Simulation summary

Calculations on rhombohedral Ga₂Al₃As₄Sb in R3m with PET-OMAD-S (machine-learned potential) yield a formation energy from the elements of -0.3 eV per atom.
Calculations on hexagonal Ni₆AsP₂ in P6̄ with GGA-PBEsol yield a formation energy from the elements of -0.5 eV per atom.
Calculations on orthorhombic AgAlO₂ with GGA-PBE (remark: doubtful: it includes the strain energy of another functional's geometry) yield a formation energy from the elements of -1.8 eV per atom.
With GGA-PBE, we obtain for trigonal Ge₇Si₅ in P3m1 a formation energy from the elements of 0.0 eV per atom.
Calculations on TiVSi4 in F222 with LDA (remark: doubtful: it includes the strain energy of another functional's geometry) yield a formation energy from the elements of -0.6 eV per atom.
With GGA-PBEsol, we obtain for triclinic In₅GaAs₂P₄ in P1 a formation energy from the elements of -0.2 eV per atom.
With MS2, we obtain for trigonal HfSeTe in P3m1 (remark: doubtful: it includes the strain energy of another functional's geometry) a formation energy from the elements of -1.1 eV per atom.
With r²SCAN, we obtain for monoclinic PtCu₅ in C2/m a formation energy from the elements of -0.1 eV per atom.
Calculations on Al3InN4 in Cmmm with GGA-PBE yield a formation energy from the elements of -0.7 eV per atom.
Calculations on AuNiPdSn in P3m1 with GGA-PBE (remark: doubtful: it includes the strain energy of another functional's geometry) yield a formation energy from the elements of 0.0 eV per atom.
Calculations on orthorhombic MgZn₂O₃ in Imm2 with GGA-PBEsol yield a formation energy from the elements of -1.9 eV per atom.
With GGA-PBEsol, we obtain for monoclinic NaLiAl₂O₄ in C2/m a formation energy from the elements of -2.7 eV per atom.
With PET-OMat-S (machine-learned potential), we obtain for rhombohedral Be₃CdS₃Se in R3m a formation energy from the elements of -0.8 eV per atom.
Calculations on D022 NbAl₃ in I4/mmm with GGA-PBEsol yield a formation energy from the elements of -0.4 eV per atom.
Calculations on a sheet of Y2C2IBr in Cm (1 layer) with PET-MAD-S 1.6 (machine-learned potential) (remark: doubtful: it includes the strain energy of another functional's geometry) yield a formation energy from the elements of -1.3 eV per atom.
Calculations on monoclinic Al₄InAs₃Sb₂ in Cm with LAK (remark: doubtful: it includes the strain energy of another functional's geometry) yield a formation energy from the elements of -0.4 eV per atom.